DFT results

Crystal, System, Functional, Remark, Result
gaseous GeH2I2, name: diiodogermane, ωB97M-V without VV10//ωB97X-D3(BJ), -, molecular dipole moment 1.31 D
O_i in a-In-Ga-Zn-O (In:Ga:Zn = 3:1:2), "at a site where it rests at charge 0 as a peroxide ion, with O bonded to Ga at 1.92 Å, Zn at 1.98 Å, and O bonded to Ga at 2.02 Å, Ga at 2.09 Å, Fermi level at the conduction band minimum, against ½O2", HSE06 (relaxed in HSE06), "a learned potential made the glass; not checked against measurements, and a related check on crystals missed; one site in one model", "defect formation energy, q = 0 0.84 eV; defect formation energy, q = -1 0.88 eV; defect formation energy, q = -2 -0.41 eV"